Calculated properties

Zn2Co2BaB in P4/mmm; DFT-r2SCAN; net moment 0.00 μB/atom
Tl2SnS3 in C2/m; DFT-r2SCAN; net moment 0.00 μB/atom
Ga2TlClF6 in Cm; DFT-r2SCAN; net moment 0.00 μB/atom
VTa3C4 in Pm-3m; DFT-r2SCAN; net moment 0.00 μB/atom
Ac2ZnO2Br4 in P-4m2; DFT-r2SCAN; net moment 0.00 μB/atom
Rh3Hf in Pm-3m; DFT-PBE; net moment 0.00 μB/atom
iron metagermanate in P1; r²SCAN+U; net moment 0.00 μB/atom
ZnBiF6 in R-3; DFT-PBEsol; net moment 0.00 μB/atom
Fe3LiAs2 in P4mm; DFT-PBE; net moment 0.00 μB/atom
TbLiS2 in R-3m; DFT-r2SCAN (remark: 4f moments left out); net moment 0.00 μB/atom
TlFeBr3 in Pnma; r²SCAN+rVV10; net moment 0.00 μB/atom
Rb2NbSCl5 in I4mm; r²SCANh; net moment 0.00 μB/atom
CaMgSn in F-43m; r²SCANh; net moment 0.00 μB/atom
IrBiSe in P2_13; DFT-r2SCAN; net moment 0.00 μB/atom
Sn5Rh6B2 in P-62m; DFT-PBE; net moment 0.00 μB/atom
Al2LaGe2 in I4/mmm; DFT-r2SCAN; net moment 0.00 μB/atom